Neutral oxygen in an interstitial position in Zr2Ta3WC6 (zirconium tantalum tungsten carbide) (space group P-3m1) (36-atom host supercell) was studied in AM05, where its electronic DOS in a window of about ±0.4 eV centered on the Fermi energy equals 0.310 states/eV per atom.

Within DFT-PBEsol, Ag5Cu4 intermetallic (space group P-3m1) is found to have an electronic DOS in a window of about ±0.2 eV centered on the Fermi energy of 0.279 states/eV per atom.